{"formula": "HfRb4S4", "sg": "I-42m, no. 121", "xc": "hybrid DFT (HSE06)", "calculated minimum direct energy gap [eV]": 3.45}
{"formula": "Zn2SeS", "sg": "P-4m2, no. 115", "xc": "r2SCAN's bands fitted to HSE06's (with spin-orbit coupling)", "band gap used in the calculation (HSE06 with spin-orbit coupling) [eV]": 2.58}
{"formula": "RbCuHfTe3", "sg": "P21/m", "xc": "hybrid DFT (HSE06)", "calculated bandgap energy [eV]": 0.67}
{"formula": "NaMgBO3", "sg": "C2/c", "xc": "DFT (r2SCAN)", "calculated density [g/cm^3]": 2.97, "energy relative to competing phases [meV per atom]": -5, "cohesive energy (E_coh) [eV per atom]": 5.54}
{"formula": "ZnPtO3", "sg": "R-3", "xc": "DFT (r2SCAN)", "calculated density [g/cm^3]": 9.43, "energy relative to competing phases [meV per atom]": 40, "cohesive energy (E_coh) [eV per atom]": 4.12}
{"formula": "chalcopyrite lithium aluminum telluride", "xc": "an independent-particle absorption spectrum (r2SCAN, shifted to HSE06's gap)", "theoretical maximum solar cell efficiency for a film 50 nm thick [%]": 0.3, "calculated energy of the absorption threshold above the fundamental gap [eV]": 0.51}
{"formula": "SnMgP2", "sg": "I-42d, no. 122", "case": "start: r²SCAN", "xc": "GW (G₀W₀@r2SCAN)", "calculated bandgap energy [eV]": 2.29}
{"formula": "GaFe6", "sg": "R-3m, no. 166", "xc": "DFT (r2SCAN)", "volume per atom [Å³/atom]": 11.9}
{"formula": "kotulskite (palladium monotelluride)", "sg": "P6_3/mmc, no. 194", "xc": "the bands' velocities (r2SCAN, with PBEsol's spin-orbit correction)", "Drude plasma energy at the r2SCAN level, with any correction for the spin-orbit interaction [eV]": 5.32}
{"formula": "GaKSb4", "sg": "Pnma, no. 62", "xc": "r2SCAN's bands fitted to HSE06's (with spin-orbit coupling)", "band gap used in the calculation (HSE06 with spin-orbit coupling) [eV]": 0.71}
{"formula": "ReMnF6", "sg": "R-3, no. 148", "xc": "r2SCAN+U", "frequency of the lowest-lying optic mode at the zone centre [cm⁻¹]": 108}
{"formula": "Bi2CuZr6", "sg": "P-62m, no. 189", "xc": "r2SCAN+rVV10", "E_form [eV per atom]": -0.39}